| Formula | Symmetry | System | Method | Formation enthalpy [eV] |
|---|---|---|---|---|
| Pd$_7$Se$_4$ | P2$_1$2$_1$2, orthorhombic | neutral missing palladium atom ($\mathrm{v_{Pd}}$), Wyckoff 2a, (x, y, z) = (0, 0, 0.18), Pd-rich chemical potentials | DFT (r2SCAN) | 0.40 |
| Zr$_3$ZnN | Cmcm, orthorhombic | neutral missing zirconium atom ($\mathrm{v_{Zr}}$), Wyckoff site 8f, x = 0, y = 0.37, z = 0.05, Zr-rich chemical potential | DFT (r2SCAN) | 3.38 |
| niobium gallium carbide MAX phase | P6$_3$/mmc, hexagonal | neutral missing gallium atom ($\mathrm{v_{Ga}}$), Ga-rich limit | DFT (r2SCAN) | 2.52 |
| NiRhP | P4/nmm | neutral P vacancy, P-rich | DFT (r2SCAN) | 3.72 |
| gurimite (barium orthovanadate) | - | neutral missing vanadium atom ($\mathrm{Va_{V}}$), V-rich limit | DFT (r2SCAN) | 13.29 |
| La$_4$MgRu | F-43m, cubic | neutral missing ruthenium atom ($\mathrm{v_{Ru}}$), Ru-rich limit | DFT (r2SCAN) | 1.52 |
| HfTe$_3$ (hafnium tritelluride) | P2$_1$/m, monoclinic | neutral missing tellurium atom ($\mathrm{v_{Te}}$), Wyckoff position 2e at (0.07, 0.25, 0.83), Te-rich limit | r²SCAN+rVV10 | 0.47 |
| ScNiP | Pnma, orthorhombic | neutral missing nickel atom ($\mathrm{v_{Ni}}$), Ni-rich limit | DFT (r2SCAN) | 1.07 |
| SrZn2 | P63/mmc | neutral Zn vacancy, site 6h at 0.85 0.69 0.25, Zn-rich | DFT (r2SCAN) | 0.82 |
| Mn$_3$N | Amm2, orthorhombic | neutral missing manganese atom ($\mathrm{v_{Mn}}$), Wyckoff 4c, x = 0.32, y = 0, z = 0.39, manganese-rich | DFT (r2SCAN) | 1.91 |
| ordered Mg$_{0.25}$Zn$_{0.75}$S | P-43m, cubic | neutral missing magnesium atom ($\mathrm{v_{Mg}}$), Mg-rich limit | DFT (r2SCAN) | 5.96 |
| CaCoSi | P4/nmm, tetragonal | neutral missing cobalt atom ($\mathrm{v_{Co}}$), Co-rich limit | r²SCAN+rVV10 | 1.58 |
| ordered Cd$_{0.5}$Zn$_{0.5}$Te | P-4m2, tetragonal | neutral missing cadmium atom ($\mathrm{v_{Cd}}$), Cd-rich limit | r²SCAN+rVV10 | 2.56 |
| Sc2RuAl3 | P63/mmc | neutral Sc vacancy, Sc-rich | DFT (r2SCAN) | 2.99 |
| Ti$_4$C$_3$N | Pm-3m, cubic | neutral missing titanium atom ($\mathrm{v_{Ti}}$), Wyckoff 3c, x = 0, y = 0.5, z = 0.5, titanium-rich | DFT (r2SCAN) | 6.93 |
| CaB$_6$O$_{10}$ (calcium hexaborate) | P2$_1$/c, monoclinic | neutral missing boron atom ($\mathrm{v_{B}}$), Wyckoff position 4e at (0.33, 0.55, 0.25), B-rich limit | DFT (r2SCAN) | 8.89 |
| Be5Te3Se2 | I-4m2 | neutral Te vacancy, site 2c at 0 0.5 0.25, Te-rich | DFT (r2SCAN) | 4.47 |
| kagome iron germanide | - | neutral missing germanium atom ($\mathrm{v_{Ge}}$), Wyckoff 1a, (x, y, z) = (0, 0, 0), Ge-rich chemical potentials | DFT (r2SCAN) | 1.44 |
| W2As3 | C2/m | neutral W vacancy, site 4i at 0.25 0 0.13, W-rich | DFT (r2SCAN) | 1.75 |
| CrB-type calcium monosilicide | - | neutral missing silicon atom ($\mathrm{v_{Si}}$), Si-rich limit | DFT (r2SCAN) | 1.91 |
| LaFe$_2$AsN | Cmcm, orthorhombic | neutral missing arsenic atom ($\mathrm{v_{As}}$), As-rich limit | DFT (r2SCAN) | 3.11 |
| ZrPdGe | Pnma, orthorhombic | neutral missing zirconium atom ($\mathrm{v_{Zr}}$), Zr-rich limit | DFT (r2SCAN) | 4.02 |
| Sr$_5$Ga$_6$O$_{14}$ | P2$_1$/c, monoclinic | neutral missing oxygen atom ($\mathrm{v_{O}}$), Wyckoff position 4e at (0.23, 0.58, 0.65), O-rich limit | DFT (r2SCAN) | 4.44 |
| TbCd2 | P6/mmm | neutral Tb vacancy, Tb-rich | DFT (r2SCAN) | 2.15 |